## zinc-blende Si0.5Ge0.5, F interstitial defect, an ordered alloy, in its lowest form at each charge
HSE06 results
remark: not checked against measurements
change in formation energy at a hydrostatic volume change of -1.5% (charge -1, Fermi level at the valence band top): 49 meV
change in formation energy at a hydrostatic volume change of +1.5% (charge -1, Fermi level at the valence band top): -49 meV
change in formation energy at -2% biaxial strain in the (001) plane in the most favourable orientation (charge -1, Fermi level at the valence band top): -10 meV
change in formation energy at +2% biaxial strain in the (001) plane in the most favourable orientation (charge -1, Fermi level at the valence band top): -254 meV
change in formation energy at -1% strain under uniaxial stress along [110] in the most favourable orientation (charge -1, Fermi level at the valence band top): -61 meV
change in formation energy at +1% strain under uniaxial stress along [110] in the most favourable orientation (charge -1, Fermi level at the valence band top): -72 meV

## anatase TiO2, substitutional Y on the Ti site, in its lowest form at each charge
HSE06 results
remark: not checked against measurements
change in formation energy at a hydrostatic volume change of -1.5% (charge -1, Fermi level at the valence band top): 294 meV
change in formation energy at -2% biaxial strain in the (001) plane (charge -1, Fermi level at the valence band top): 386 meV
change in formation energy at -1% strain under uniaxial stress along [100] (charge -1, Fermi level at the valence band top): 79 meV

## 3C-SiC, substitutional Be on the Si site, in its lowest form at each charge
HSE06 results
remark: not checked against measurements
change in formation energy at a hydrostatic volume change of -1.5% (charge -1, Fermi level at the valence band top): -2 meV
change in formation energy at a hydrostatic volume change of +1.5% (charge -1, Fermi level at the valence band top): -6 meV
change in formation energy at -2% biaxial strain in the (001) plane in the most favourable orientation (charge -1, Fermi level at the valence band top): -129 meV
change in formation energy at +2% biaxial strain in the (001) plane in the most favourable orientation (charge -1, Fermi level at the valence band top): -190 meV
change in formation energy at -1% strain under uniaxial stress along [110] in the most favourable orientation (charge -1, Fermi level at the valence band top): -83 meV
change in formation energy at +1% strain under uniaxial stress along [110] in the most favourable orientation (charge -1, Fermi level at the valence band top): -48 meV

## α-Al2O3 [R-3c], Sn on Al's site, in its lowest form at each charge
HSE06 results
remark: not checked against measurements
change in formation energy at a hydrostatic volume change of -1.5% (charge +1, Fermi level at the valence band top): 222 meV
change in formation energy at a hydrostatic volume change of +1.5% (charge +1, Fermi level at the valence band top): -214 meV
change in formation energy at -2% biaxial strain in the (001) plane (charge +1, Fermi level at the valence band top): 559 meV
change in formation energy at +2% biaxial strain in the (001) plane (charge +1, Fermi level at the valence band top): -306 meV
change in formation energy at -1% strain under uniaxial stress along [100] (charge +1, Fermi level at the valence band top): 96 meV
change in formation energy at +1% strain under uniaxial stress along [100] (charge +1, Fermi level at the valence band top): -55 meV

## diamond cubic Si [Fd-3m], Pd on Si's site, in its lowest form at each charge
HSE06 results
remark: the spin is unsure
change in formation energy at a hydrostatic volume change of -1.5% (charge -1, Fermi level at the valence band top): -22 meV
change in formation energy at a hydrostatic volume change of +1.5% (charge -1, Fermi level at the valence band top): 17 meV
change in formation energy at +2% biaxial strain in the (001) plane in the most favourable orientation (charge -1, Fermi level at the valence band top): -387 meV
change in formation energy at -1% strain under uniaxial stress along [110] in the most favourable orientation (charge -1, Fermi level at the valence band top): -152 meV
change in formation energy at +1% strain under uniaxial stress along [110] in the most favourable orientation (charge -1, Fermi level at the valence band top): -140 meV

## wurtzite AlN [P63mc], C on N's site next to Ge on Al's site, in its lowest form at each charge
HSE06 results
remark: not checked against measurements
change in formation energy at a hydrostatic volume change of -1.5% (charge 0): 83 meV
change in formation energy at a hydrostatic volume change of +1.5% (charge 0): -81 meV
change in formation energy at -2% biaxial strain in the (001) plane (charge 0): 144 meV
change in formation energy at +2% biaxial strain in the (001) plane (charge 0): -132 meV
change in formation energy at -1% strain under uniaxial stress along [100] in the most favourable orientation (charge 0): 23 meV
change in formation energy at +1% strain under uniaxial stress along [100] in the most favourable orientation (charge 0): -25 meV

## monoclinic Ga2O3, substitutional C on the O site, in its lowest form at each charge
HSE06 results
remark: not checked against measurements
change in formation energy at a hydrostatic volume change of -1.5% (charge 0): 98 meV
change in formation energy at a hydrostatic volume change of +1.5% (charge 0): -97 meV
change in formation energy at -2% biaxial strain in the (001) plane (charge 0): 512 meV
change in formation energy at +2% biaxial strain in the (001) plane (charge 0): -484 meV
change in formation energy at -1% strain under uniaxial stress along [100] (charge 0): 103 meV
change in formation energy at +1% strain under uniaxial stress along [100] (charge 0): -98 meV

## C [Fd-3m, cubic], substitutional B adjacent to substitutional As, in its lowest form at each charge
HSE06 results
change in formation energy at a hydrostatic volume change of -1.5% (charge 0): 546 meV
change in formation energy at a hydrostatic volume change of +1.5% (charge 0): -534 meV
change in formation energy at -2% biaxial strain in the (001) plane in the most favourable orientation (charge 0): 1294 meV
change in formation energy at +2% biaxial strain in the (001) plane in the most favourable orientation (charge 0): -1239 meV
change in formation energy at -1% strain under uniaxial stress along [110] in the most favourable orientation (charge 0): 315 meV
change in formation energy at +1% strain under uniaxial stress along [110] in the most favourable orientation (charge 0): -312 meV

## HfO2 [Pca21, orthorhombic], oxygen divacancy, in its lowest form at each charge
HSE06 results
remark: not checked against measurements
change in formation energy at a hydrostatic volume change of -1.5% (charge -2, Fermi level at the valence band top): -13 meV
change in formation energy at a hydrostatic volume change of +1.5% (charge -2, Fermi level at the valence band top): 11 meV
change in formation energy at -2% biaxial strain in the (001) plane (charge -2, Fermi level at the valence band top): -251 meV
change in formation energy at +2% biaxial strain in the (001) plane (charge -2, Fermi level at the valence band top): 75 meV
change in formation energy at -1% strain under uniaxial stress along [100] (charge -2, Fermi level at the valence band top): -103 meV
change in formation energy at +1% strain under uniaxial stress along [100] (charge -2, Fermi level at the valence band top): 85 meV

## ZnGaInO4 [P2/m, monoclinic], oxygen–indium divacancy, with its cations ordered, in its lowest form at each charge
HSE06 results
remark: the supercell may bias an open shell's anisotropy; not checked against measurements
change in formation energy at a hydrostatic volume change of -1.5% (charge 0): 61 meV
change in formation energy at a hydrostatic volume change of +1.5% (charge 0): -85 meV
change in formation energy at -2% biaxial strain in the (001) plane (charge 0): -220 meV
change in formation energy at +2% biaxial strain in the (001) plane (charge 0): 28 meV
change in formation energy at -1% strain under uniaxial stress along [100] (charge 0): -64 meV
change in formation energy at +1% strain under uniaxial stress along [100] (charge 0): 53 meV

## rutile GeO2 [P42/mnm, tetragonal], substitutional Ru on the Ge site, in its lowest form at each charge
HSE06 results
remark: the supercell may bias an open shell's anisotropy; not checked against measurements
change in formation energy at a hydrostatic volume change of -1.5% (charge -1, Fermi level at the valence band top): 139 meV
change in formation energy at a hydrostatic volume change of +1.5% (charge -1, Fermi level at the valence band top): -130 meV
change in formation energy at -2% biaxial strain in the (001) plane (charge -1, Fermi level at the valence band top): 181 meV
change in formation energy at +2% biaxial strain in the (001) plane (charge -1, Fermi level at the valence band top): -88 meV
change in formation energy at -1% strain under uniaxial stress along [100] (charge -1, Fermi level at the valence band top): 24 meV
change in formation energy at +1% strain under uniaxial stress along [100] (charge -1, Fermi level at the valence band top): -13 meV

## wurtzite ZnO [P63mc, hexagonal], substitutional C on the O site, in its lowest form at each charge
HSE06 results
remark: not checked against measurements
change in formation energy at a hydrostatic volume change of -1.5% (charge -1, Fermi level at the valence band top): 39 meV
change in formation energy at a hydrostatic volume change of +1.5% (charge -1, Fermi level at the valence band top): -42 meV
change in formation energy at -2% biaxial strain in the (001) plane (charge -1, Fermi level at the valence band top): -5 meV
change in formation energy at +2% biaxial strain in the (001) plane (charge -1, Fermi level at the valence band top): -80 meV
change in formation energy at -1% strain under uniaxial stress along [100] in the most favourable orientation (charge -1, Fermi level at the valence band top): -27 meV
change in formation energy at +1% strain under uniaxial stress along [100] in the most favourable orientation (charge -1, Fermi level at the valence band top): -44 meV

## rutile SnO2 [P42/mnm, tetragonal], substitutional P on the O site, in its lowest form at each charge
HSE06 results
remark: the same atoms are lower as another defect; a doubtful state; not checked against measurements
change in formation energy at a hydrostatic volume change of -1.5% (charge +3, Fermi level at the valence band top): 449 meV
change in formation energy at a hydrostatic volume change of +1.5% (charge +3, Fermi level at the valence band top): -474 meV
change in formation energy at -2% biaxial strain in the (001) plane (charge +3, Fermi level at the valence band top): 790 meV
change in formation energy at +2% biaxial strain in the (001) plane (charge +3, Fermi level at the valence band top): -923 meV
change in formation energy at -1% strain under uniaxial stress along [100] in the most favourable orientation (charge +3, Fermi level at the valence band top): 58 meV
change in formation energy at +1% strain under uniaxial stress along [100] in the most favourable orientation (charge +3, Fermi level at the valence band top): -124 meV

## wurtzite GaN [P63mc, hexagonal], substitutional Ni on the Ga site, in its lowest form at each charge
HSE06 results
remark: not checked against measurements
change in formation energy at a hydrostatic volume change of -1.5% (charge 0): -14 meV
change in formation energy at a hydrostatic volume change of +1.5% (charge 0): 13 meV
change in formation energy at -2% biaxial strain in the (001) plane (charge 0): -40 meV
change in formation energy at +2% biaxial strain in the (001) plane (charge 0): 20 meV
change in formation energy at -1% strain under uniaxial stress along [100] in the most favourable orientation (charge 0): -6 meV
change in formation energy at +1% strain under uniaxial stress along [100] in the most favourable orientation (charge 0): 4 meV

## HfSiO4 [I41/amd, tetragonal], substitutional N on the O site, in its lowest form at each charge
HSE06 results
remark: the supercell may bias an open shell's anisotropy; not checked against measurements
change in formation energy at a hydrostatic volume change of -1.5% (charge 0): 57 meV
change in formation energy at a hydrostatic volume change of +1.5% (charge 0): -55 meV
change in formation energy at -2% biaxial strain in the (001) plane (charge 0): 98 meV
change in formation energy at +2% biaxial strain in the (001) plane (charge 0): -76 meV
change in formation energy at -1% strain under uniaxial stress along [100] in the most favourable orientation (charge 0): -3 meV
change in formation energy at +1% strain under uniaxial stress along [100] in the most favourable orientation (charge 0): -44 meV

## wurtzite BeO [P63mc], vacancy of O, in its lowest form at each charge
HSE06 results
remark: not checked against measurements
change in formation energy at a hydrostatic volume change of -1.5% (charge +2, Fermi level at the valence band top): 116 meV
change in formation energy at a hydrostatic volume change of +1.5% (charge +2, Fermi level at the valence band top): -121 meV
change in formation energy at -2% biaxial strain in the (001) plane (charge +2, Fermi level at the valence band top): 319 meV
change in formation energy at +2% biaxial strain in the (001) plane (charge +2, Fermi level at the valence band top): -160 meV
change in formation energy at -1% strain under uniaxial stress along [100] (charge +2, Fermi level at the valence band top): 50 meV
change in formation energy at +1% strain under uniaxial stress along [100] (charge +2, Fermi level at the valence band top): -26 meV